Computed values

Crystal  Case  Functional  Remark  Result
bare NiAl(110)  Si atom (bonded to H and 3 N) of intact adsorbed SiH(NMe2)3, coverage 1.08 per nm²  RPBE ΔSCF on r2SCAN+rVV10 geometries  its lab check passed, but had no case like this; at best metastable, as a reacted form is lower; the hole is probably overscreened in this small cell  Si 2p3/2 core-electron binding energy (CEBE) from EF on a scale anchored to one measured line 102.15 eV
α-SiO2(0001) (quartz) with 9.7 geminal Si–OH groups per nm²  surface Si atom (bonded to 3 O, and to O of the adsorbate; 1.0 Å below the adsorbate-free surface's top heavy atom) beside reacted atomic O (turned into HO2 (with OH from the slab, on Si)), θ = 0.70 nm⁻²  r2SCAN ΔSCF on r2SCAN+rVV10 geometries  its lab check passed, but had no case like this; other products may be lower  Si 2p3/2 binding energy (referenced to the vacuum level of the adsorbate-free surface, calibrated to one measured line) 108.63 eV; Si 2p3/2 chemical shift referenced to the substrate's own Si 2p3/2 line -0.06 eV; Si 2p3/2 CLS in the initial-state approximation, relative to the substrate peak -0.18 eV; screening component of the substrate-referenced silicon 2p3/2 binding-energy shift 0.12 eV
pristine p(2×2)-reconstructed Si(100) with buckled dimers  surface Si atom (bonded to 3 Si, and to Mo of the adsorbate; 0.1 Å below the adsorbate-free surface's top heavy atom) beside reacted Mo(CO)6 (split into C5MoO5 (on Si) and CO (on Si)), θ = 0.85 nm⁻²  HSE06 ΔSCF on r2SCAN+rVV10 geometries  its lab check passed, but had no case like this; other products may be lower  Si 2p3/2 binding energy (referenced to the vacuum level of the adsorbate-free surface, calibrated to one measured line) 104.58 eV; Si 2p3/2 chemical shift referenced to the substrate's own Si 2p3/2 line 0.29 eV
Ir(111)-(2×2) with 0.25 ML of O in fcc sites  Si atom (bonded to 3 C and Cl) of intact adsorbed SiMe3Cl, θ = 0.98 nm⁻²  r2SCAN ΔSCF on r2SCAN+rVV10 geometries  its lab check passed, but had no case like this; at best metastable, as a reacted form is lower  Si 2p3/2 core-electron binding energy (CEBE) from EF on a scale anchored to one measured line 100.91 eV
pristine ruthenium (0001) substrate  Si atom (in Cl2Si; bonded to 2 Cl, and to 3 Ru of the surface) of reacted SiHCl3 (split into Cl2Si (on Ru), H (on Ru) and Cl (on Ru)), θ = 0.99 nm⁻²  RPBE ΔSCF on r2SCAN+rVV10 geometries  its lab check passed, but had no case like this; other products may be lower  Si 2p3/2 core-electron binding energy (CEBE) from EF on a scale anchored to one measured line 100.14 eV
clean Si-Co-Si trilayer-terminated CoSi2(111)  surface Si atom (bonded to Co and Si, and to 2 O of the adsorbate; 0.4 Å above the adsorbate-free surface's top heavy atom) beside reacted O3 (split into 2 × O (on Si) and O (on Co and Si)), θ = 0.91 nm⁻²  RPBE ΔSCF on r2SCAN+rVV10 geometries  its lab check passed, but had no case like this; other products may be lower  Si 2p3/2 core-electron binding energy (CEBE) from EF on a scale anchored to one measured line 100.44 eV; Si 2p3/2 chemical shift referenced to the substrate's own Si 2p3/2 line 0.94 eV
bare NiSi(010), in the setting Pnma, whose b is the shortest axis  surface Si atom (bonded to 4 Ni, and to Cl and Ti of the adsorbate; level with the adsorbate-free surface's top heavy atom; one of 2 alike) beside reacted TiCl4 (split into Cl3Ti (on Ni and Si) and Cl (on Si)), coverage 0.89 per nm²  PBEsol ΔSCF on r2SCAN+rVV10 geometries  its lab check passed, but had no case like this; the thin slab distorts; the surface is metastable, as it has a lower form; other products may be lower  Si 2p3/2 core-electron binding energy (CEBE) from EF on a scale anchored to one measured line 100.04 eV; Si 2p3/2 chemical shift referenced to the substrate's own Si 2p3/2 line 0.27 eV
β-Si3N4(0001) with 6.0 NH2 and 6.0 NH per nm²  surface Si atom (bonded to 3 N, and to Si of the adsorbate; 1.4 Å below the adsorbate-free surface's top heavy atom) beside reacted SiCl2 (turned into Cl2H2NSi (with NH2 from the slab, on Si)), coverage 0.67 per nm²  r2SCAN ΔSCF on r2SCAN+rVV10 geometries  its lab check passed, but had no case like this; other products may be lower  Si 2p3/2 binding energy (referenced to the vacuum level of the adsorbate-free surface, calibrated to one measured line) 104.54 eV; Si 2p3/2 chemical shift referenced to the substrate's own Si 2p3/2 line -0.13 eV; Si 2p3/2 CLS in the initial-state approximation, relative to the substrate peak 0.03 eV; screening component of the substrate-referenced silicon 2p3/2 binding-energy shift -0.16 eV
pristine molybdenum (110) substrate  Si atom (bonded to 4 Mo of the surface) of reacted SiH2I2 (split into Si (on Mo), 2 × H (on Mo) and 2 × I (on Mo)), θ = 0.89 nm⁻²  PBEsol ΔSCF on r2SCAN+rVV10 geometries  its lab check passed, but had no case like this; other products may be lower  Si 2p3/2 core-electron binding energy (CEBE) from EF on a scale anchored to one measured line 98.46 eV
bare Rh(111)  Si atom (in SiH; bonded to H, and to 3 Rh of the surface; one of 2 alike) of reacted Si2H6 (split into H2Si2 (on Rh) and 4 × H (on Rh)), coverage 1.01 per nm²  r2SCAN ΔSCF on r2SCAN+rVV10 geometries  its lab check passed, but had no case like this; other products may be lower  Si 2p3/2 core-electron binding energy (CEBE) from EF on a scale anchored to one measured line 99.24 eV
pristine C54 TiSi2(001)  surface Si atom (bonded to 2 Si and 4 Ti, and to C of the adsorbate; 0.1 Å above the adsorbate-free surface's top heavy atom) beside intact adsorbed EtCOOH, θ = 0.64 nm⁻²  PBEsol ΔSCF on r2SCAN+rVV10 geometries  its lab check passed, but had no case like this; the thin slab distorts; the surface is metastable, as it has a lower form; a bond of the surface opens  Si 2p3/2 core-electron binding energy (CEBE) from EF on a scale anchored to one measured line 99.48 eV; Si 2p3/2 chemical shift referenced to the substrate's own Si 2p3/2 line 0.32 eV
amorphous InGaZnO4 bearing 6.9 OH groups per square nanometer  Si atom (in SiH2; bonded to 2 H, and to 2 O of the surface) of the adsorbed product of the step O-H* + O-SiH3* → (O)2SiH2* + H2 (earlier: SiH3(NiPr2) binds at O-H and loses NiPr2 as HNiPr2), θ = 0.86 nm⁻²  PBEsol ΔSCF on r2SCAN+rVV10 geometries  its lab check passed, but had no case like this; one small patch, and a learned potential made the glass; the surface is metastable, as it has a lower form; the product may have lower forms  Si 2p3/2 binding energy (referenced to the vacuum level of the adsorbate-free surface, calibrated to one measured line) 105.90 eV